Computed values

At the HSE06 ΔSCF on r2SCAN geometries level, the nearest metal to an H on metal at interstitial H (charge -1) in amorphous InGaZnO4 with a low mass density of 4.75 g cm⁻³ (remark: not checked against measurements; a learned potential made the glass; without the cell's charged background, about 0.2 eV higher per unit of positive charge; some sites aren't minima in HSE06; some sites include a lasting rearrangement of the glass; most sites probably have a lower form) shows a core-level Ga 2p binding-energy shift (relative to its element's mean in the defect-free film, mean over 15 sites where that is Ga) of -0.32 eV, a core-level Ga 2p binding-energy shift (relative to its element's mean in the defect-free film, lowest of 15 sites where that is Ga) of -0.77 eV, a core-level Ga 2p binding-energy shift (relative to its element's mean in the defect-free film, highest of 15 sites where that is Ga) of -0.03 eV, a core-level Ga 2p binding-energy shift (relative to its element's mean in the defect-free film, mean over the 11 sites where it's bonded to 3 O and 1 H) of -0.32 eV, a core-level Ga 2p binding-energy shift (relative to its element's mean in the defect-free film, mean over the 4 sites where it's bonded to 4 O and 1 H) of -0.32 eV and a core-level In 3d binding-energy shift (relative to its element's mean in the defect-free film, mean over 10 sites where that is In) of -0.23 eV.